{"compound": "C18H13ClN2O2", "space_group": "P-1", "method": "r2SCAN+rVV10", "electrons per atom (filled shells, N 2p)": 3.2, "band centre from the valence band top (filled shells, N 2p) [eV]": -6.39, "electrons per atom (filled shells, Cl 3p)": 5.7, "band centre from the valence band top (filled shells, Cl 3p) [eV]": -0.91}
{"compound": "ScHfCo2Al4", "space_group": "Amm2, #38", "method": "r²SCAN", "electrons per atom (filled shells, Sc 3d)": 1.9, "band centre from the Fermi level (filled shells, Sc 3d) [eV]": -1.90, "electrons per atom (filled shells, Hf 5d)": 3.1, "band centre from the Fermi level (filled shells, Hf 5d) [eV]": -2.30, "electrons per atom (filled shells, Co 3d)": 8.0, "band centre from the Fermi level (filled shells, Co 3d) [eV]": -1.56}